First-principles data

Crystal; Space group; Method; Result
Tl2CaGeS4; I-42m, No. 121; r2SCAN; "density 5.227 g/cm³; mean distance to the nearest neighbour 2.542 Å; lattice constant a 7.753 Å; lattice constant c 6.868 Å; mean distance from the Ca site to its 4 nearest neighbours 2.754 Å"
Sn2Pt2S6TeSe; Cm, No. 8; rVV10; bulk modulus 42 GPa